| compound | symmetry | case | method | remark | electron effective mass [m_e] |
|---|---|---|---|---|---|
| PbAl2HfO6 | P4/mmm | under 6 GPa pressure | mBJ | - | 0.63 |
| CsSi (cesium monosilicide) | I4_1/acd | - | GGA-PBE | - | 0.49 |
| PbZrO3 | Pm-3m | on the lattice of PbTiO3 | r²SCAN | - | 0.26 |
| Tl4V2O7 (thallium pyrovanadate) | P-3m1 | uniaxially strained by -1% along [1-100] | PW91 | doubtful | 1.26 |